Q: What does PBEsol ΔSCF on r2SCAN+rVV10 geometries give for a surface Mg atom (bonded to 5 O, and to Si of the adsorbate; 0.1 Å above the adsorbate-free surface's top heavy atom) beside the adsorbed product of the step Si2Cl6 → SiCl3* + SiCl3* (SiCl3 = trichlorosilyl) on clean MgO(100) slab (coverage 0.71 per nm²) (remark: its lab check passed, but had no case like this; the product may have lower forms)?
A: The Mg 2p3/2 relative binding energy (substrate line set to zero) is 0.57 eV.